DFT results

| formula | symmetry | theory | density of states within about 0.2 eV of the Fermi level [states/eV per atom] | mean Fermi velocity [10⁵ m/s] |
|---|---|---|---|---|
| AuPd$_3$ | Pmm2 | DFT-HSE06 | 0.941 | 3.380 |